DFT results

| formula | symmetry | system | theory | remark | result |
|---|---|---|---|---|---|
| Al2Cu2Ni2TiZr | P-4m2, #115 | (101)-oriented surface, outermost layer Cu, subsurface Cu and 2 Al | DFT (r2SCAN) | - | work function φ 3.82 eV |
| NdEr3S6 | P21/m | Er vacancy, site 2e at 0.44 0.25 0.33, in the growth that favours it most | r2SCAN with HSE06 band edges | further charges may be stable | formation energy with the Fermi level at midgap 2.25 eV |